Ba3SnS4 (space group Pmm2) by r²SCAN+rVV10 -> energy above hull 53 meV/atom, cohesive energy 4.74 eV/atom, density 4.45 g/cm³, formation energy with spin-orbit coupling -1.935 eV/atom
Y2Ru3Si (space group P63/mmc) by r²SCAN -> absorption of a small sphere in water (400 to 700 nm) 14 μm²/μm³, absorption of a small sphere in water (700 to 1350 nm) 4.1 μm²/μm³
ZrTaRh2 (space group Amm2) by r²SCAN -> states at the Fermi level 0.70 per eV per atom
KScGeSe3 (space group P21/m) by r²SCAN+rVV10 -> field gradient Vzz (K) -1.43 ×10²¹ V/m², field gradient's asymmetry (K) 0.05, quadrupole coupling size (K) 2.09 MHz, highest NQR line (K) 1.04 MHz, field gradient Vzz (Sc) -0.34 ×10²¹ V/m², field gradient's asymmetry (Sc) 0.34